formula & space group & system & functional & remark & substitution energy [eV] \\
\hline
tetragonal IrRhCoAl$_{3}$ & P4mm & Pt substitutional on Ir (Pt$_\text{Ir}$), 1 in 4 & PET-OMat-S (machine-learned potential) & - & 0.25 \\
anhydrite III (CaSO$_{4}$) & P6$_{4}$22 & Na substitutional on Ca (Na$_\text{Ca}$), 1 in 6 & MACE-MPA-0 (machine-learned potential) & - & 4.16 \\
trigonal ScTiSnN & P$\bar{3}$m1 & O substitutional on N (O$_\text{N}$) (next to 6 Ti), 1 in 8 & PBEsol & - & -0.98 \\
rhombohedral InNiO$_{3}$ & R3c & Co substitutional on Ni (Co$_\text{Ni}$), 1 in 8 & r2SCAN & doubtful: it includes the strain energy of another functional's geometry & -0.22 \\
Ag4Zn5 & I4/mmm & In substituting for Zn (next to 4 Ag and 8 Zn), 1 in 15 & r2SCAN+rVV10 & - & 0.37 \\
Mg2LaZn3 & P6/mmm & Cu substituting for Mg, 1 in 12 & r2SCAN+SOC & doubtful: it includes the strain energy of another functional's geometry & -0.10 \\
rhombohedral Rb$_{3}$K$_{2}$CuSb$_{2}$ & R$\bar{3}$m & Ra substitutional on Rb (Ra$_\text{Rb}$) (next to 3 Cu, 4 K, 4 Rb and 3 Sb), 1 in 12 & LDA & doubtful: it includes the strain energy of another functional's geometry & 0.39 \\
trigonal ZrWC$_{2}$ & P3 & Hf substitutional on Zr (Hf$_\text{Zr}$) (6-fold site), 1 in 9 & PBEsol & - & -0.13 \\
AuSnBi & P3m1 & Li substituting for Sn, 1 in 9 & MACE-MPA-0 (machine-learned potential) & doubtful: it relaxed to a cell whose proportions differ from the given one's by over 8% & -0.29 \\
metacinnabar (HgS) & - & Si substitutional on Hg (Si$_\text{Hg}$), 1 in 27 & PET-OMat-S (machine-learned potential) & - & -0.75 \\
C15 TiCo2 & Fd-3m & Pb substituting for Co, 1 in 16 & HSE06 & doubtful: the cells may be in different spin or electronic states, so their differences needn't come from the stated change & -10.67 \\
rhombohedral SrSnO$_{3}$ & R$\bar{3}$c & Pb substitutional on Sn (Pb$_\text{Sn}$), 1 in 8 & WC & doubtful: it includes the strain energy of another functional's geometry & 2.64 \\
tetragonal CoPtNi$_{2}$Al$_{2}$ & P4mm & Zn substitutional on Co (Zn$_\text{Co}$), 1 in 4 & HSE06 & doubtful: it includes the strain energy of another functional's geometry & 0.08 \\
Hf2RuSi2 & C2/m & Mn substituting for Ru, 1 in 6 & AM05 & doubtful: it includes the strain energy of another functional's geometry & 0.52 \\
cubic Bi$_{2}$Pd & Pa$\bar{3}$ & Pb substitutional on Bi (Pb$_\text{Bi}$), 1 in 16 & MS-PBEl & doubtful: it includes the strain energy of another functional's geometry & 0.21 \\
double perovskite Sr2AlTaO6 & Fm-3m & Se substituting for Ta, 1 in 4 & MACE-MPA-0 (machine-learned potential) & - & 9.45 \\